Simulation summary

When Pt(PF3)* dissociation into Pt* and PF3* on Si-terminated PtSi(011) (b < a < c setting) is calculated with rev-vdW-DF2, the dTS(Pt-P), breaking bond is 3.18 Å, the rigid-slab imaginary frequency at the first-order saddle point, given as a positive number is 45 cm-1, the Q_ads^TS (Bader, net) is -0.89 e and the zero-point energy correction to the forward activation energy is -0.05 eV.